Computed values

rhombohedral AsTe3 (space group R-3m, no. 166) by r²SCAN+rVV10 -> enthalpy of formation 0.10 eV per atom
monoclinic Pt5PdY4 (space group C2/m, no. 12) by r²SCAN -> mean ε2 over 800–2500 nm (interband only, no Drude term) 37